Q: What does RPBE//rev-vdW-DF2 give for the reaction Ni(PF3)2* → Ni(PF3)* + PF3* on Ni-terminated δ-Ni2Si(100) (axes b < a < c) (remark: no saddle, as the path falls straight to the products)?
A: The activation energy along the proposed path, from the adsorbed reactant is 0.07 eV.

Task: estimate the RPBE//rev-vdW-DF2 result for splitting of surface-bound Ir(CH<sub>3</sub>C(O)CHC(CH<sub>2</sub>)O)(CO)<sub>2</sub> into surface-bound Ir(CO)<sub>2</sub> and CH<sub>3</sub>C(O)CHC(CH<sub>2</sub>)O on iridium(100) (remark: no saddle was found on the path).
Answer: activation energy along the proposed path, from the adsorbed reactant 0.45 eV

Task: estimate the RPBE//rev-vdW-DF2 result for Zn(C<sub>2</sub>H<sub>5</sub>)<sub>2</sub>(ads) → Zn(C<sub>2</sub>H<sub>5</sub>)(ads) + C<sub>2</sub>H<sub>5</sub>(ads) on Cp-precovered Mo(110) (2.3 (Cp) per nm²) (cell cross-section 1.75 nm^2) (remark: no saddle was found on the path; the reactant is unbound in this method, so this means little).
Answer: activation energy along the proposed path, from the adsorbed reactant 0.18 eV

Task: estimate the optB88-vdW//rev-vdW-DF2 result for SiH<sub>4</sub>* dissociation to SiH<sub>3</sub>* + H* on Si/Ru(10-15) with 5.9 Si atoms/nm² (cell cross-section 1.35 nm^2) (remark: the same calculation in rev-vdW-DF2 missed its lab check on clean surfaces' barriers; it may split as it lands; no saddle was found on the path).
Answer: activation energy along the proposed path, from the adsorbed reactant 0.00 eV

Task: estimate the RPBE//rev-vdW-DF2 result for the reaction Al(C2H5)2F* → Al(C2H5)F* + C2H5* on Al-terminated NiAl(100) (remark: no saddle, as the path falls straight to the products; the top lies below the separated reactants or products).
Answer: activation energy along the proposed path, from the adsorbed reactant -0.03 eV and top of the proposed energy profile, with the gas-phase reactant as the zero of energy -1.12 eV